compound  system  method  remark  result
amorphous oxide of Ga and Zn in the atomic ratio 1:5  Zn atom (bonded to 4 O at 1.99 to 2.05 Å), pristine structure from quench run 7  LAK on r²SCAN geometries  such values missed their lab check; a learned potential made the glass  C_Q(⁶⁷Zn) 30.4 MHz
As substituting for Si at the coincidence interface of B20 CoSi(001) with Ti(0001)  solute coverage 1 atom per 1.15 nm², 6:15 coincidence cell, 0° rotation, Ti strained 3.4% and -0.5%  DFT (r2SCAN)  not checked against measurements; an idealized interface, with no sites tried inside the Ti; the partner has distorted; r2SCAN probably overstates its magnetism; a lower structure may exist; a lower, rearranged form isn't counted; may not be fully relaxed; the host has moments that may be an artifact; the interface was relaxed in a higher electronic state; the conductor would break within itself first  free surface segregation energy, bulk CoSi substitutional site → CoSi fracture surface (negative when surface-bound) -1.74 eV